First-principles data

* trimolybdenum silicide (Pm-3n, no. 223): r²SCAN bulk elastic modulus 264 GPa